Task: estimate the r2SCAN+rVV10 result for neutral C in an interstitial position (C_i) in tetragonal Cu1 Ni3 Sb4 Sr2 in P-4m2 (simulation box of 30 atoms).
Answer: density of states within about 0.4 eV of the Fermi level 0.434 states/eV per atom

Q: What does MS-PBEl give for tI32-BaGe3?
A: The density of states within about 0.4 eV of the Fermi level is 0.428 states/eV per atom.